SevenNet-0 (machine-learned potential) run on HgMg3Se4 [P-43m, #215], Ga(Hg) center, 1 out of 4 finished: substitution energy = -1.0 eV
rVV10 run on β-lead(II) oxide [Pbcm, #57], Si(Pb) center, 1 out of 16 finished: substitution energy = -1.1 eV